First-principles data

CsK2CrO4 (I-42m)
functional: r2SCAN+U
electrons per atom (filled shells, O 2p): 5.0
band centre from the valence band top (filled shells, O 2p): -3.79 eV

orthorhombic Y2TiO5 (Pnma)
functional: r2SCAN meta-GGA
electrons per atom (filled shells, Y 4d): 1.1
band centre from the valence band top (filled shells, Y 4d): -2.37 eV
electrons per atom (filled shells, Ti 3d): 2.0
band centre from the valence band top (filled shells, Ti 3d): -2.99 eV
electrons per atom (filled shells, O 2p): 4.9
band centre from the valence band top (filled shells, O 2p): -1.90 eV

Tl2UBr2Cl4 (C2/m)
functional: r2SCAN+U
electrons per atom (filled shells, Tl 6s): 2.0
band centre from the valence band top (filled shells, Tl 6s): -3.85 eV
electrons per atom (filled shells, Tl 6p): 0.6
electrons per atom (filled shells, U 6d): 2.2
electrons per atom (filled shells, U 5f): 2.8
band centre from the valence band top (filled shells, U 5f): -0.79 eV

CrRh2Zn (Fm-3m, no. 225)
functional: r2SCAN meta-GGA
electrons per atom (filled shells, Cr 3d): 4.8
band centre from the Fermi level (filled shells, Cr 3d): -2.33 eV
electrons per atom (filled shells, Rh 4d): 8.5
band centre from the Fermi level (filled shells, Rh 4d): -2.87 eV
electrons per atom (filled shells, Zn 3d): 10
band centre from the Fermi level (filled shells, Zn 3d): -7.13 eV

CuScTe2 (P2/m)
functional: r2SCAN+rVV10
electrons per atom (filled shells, Te 5p): 4.7
band centre from the Fermi level (filled shells, Te 5p): -3.42 eV

Pd5GaBi (P4/mmm, no. 123)
functional: r2SCAN meta-GGA
electrons per atom (filled shells, Pd 4d): 9.3
band centre from the Fermi level (filled shells, Pd 4d): -2.98 eV
electrons per atom (filled shells, Ga 4s): 1.2
band centre from the Fermi level (filled shells, Ga 4s): -6.82 eV
electrons per atom (filled shells, Ga 4p): 2.0
band centre from the Fermi level (filled shells, Ga 4p): -4.10 eV

Sb2S3 (C2/m, no. 12)
functional: r2SCAN+rVV10
electrons per atom (filled shells, Sb 5s): 1.8
band centre from the valence band top (filled shells, Sb 5s): -8.31 eV
electrons per atom (filled shells, Sb 5p): 2.4
electrons per atom (filled shells, S 3p): 4.6
band centre from the valence band top (filled shells, S 3p): -2.71 eV

Pd5AgAs (P4/mmm)
functional: r2SCAN meta-GGA
electrons per atom (filled shells, As 4p): 3.3
band centre from the Fermi level (filled shells, As 4p): -5.09 eV